Calculated properties

| Formula | Symmetry | Case | Functional | Result |
|---|---|---|---|---|
| Ca₂Pd₆Sb(110) surface | C2/m | 9.7 Å film | r2SCAN meta-GGA | mean distance to the nearest neighbour 2.664 Å; distance between the film's outermost nuclei 8.539 Å; shortest distance between two atoms 2.527 Å |
| VCu₂(10-10) surface | P6/mmm | 10.7 Å film | r2SCAN meta-GGA | mean distance to the nearest neighbour 2.397 Å; distance between the film's outermost nuclei 9.579 Å; shortest distance between two atoms 2.394 Å |
| HfZr₂S₃Te₃ | P1 | two-dimensional crystal, 1 layer | rVV10 | mean distance to the nearest neighbour 2.660 Å; height between the outermost atoms 3.934 Å; lattice constant a 3.801 Å; lattice constant b 10.17 Å |
| HfSnPtS6 | P312 | sheet, 1 layer | r2SCAN+rVV10 | mean distance to the nearest neighbour 2.439 Å; height between the outermost atoms 2.836 Å; lattice constant a 6.202 Å |